| Formula | Space group | Functional | Drude plasma frequency [eV] | √⟨v_F²⟩ [×10⁵ m/s] | ρλ [×10⁻¹⁶ Ω m²] | Minimum unscreened plasma frequency [eV] | Maximum plasma frequency [eV] | Product of resistivity and electron mean free path along the most favourable axis [×10⁻¹⁶ Ω m²] |
|---|---|---|---|---|---|---|---|---|
| CaRhCuSi2 | I-4m2 | r2SCAN meta-GGA | 5.00 | 5.66 | 12.1 | 4.95 | 5.10 | 12.0 |
| CuP2Se6 | C2/c | r2SCAN+rVV10 | 1.15 | 1.80 | 73.0 | 0.90 | 1.40 | 52.9 |
| Au8Zn2Sn | C2/m | r2SCAN meta-GGA | 6.21 | 9.38 | 12.5 | 5.91 | 6.68 | 11.3 |
| Cr2Te2ICl | Pmm2 | r2SCAN+rVV10 | 1.32 | 3.01 | 101 | 0.32 | 1.78 | 47.5 |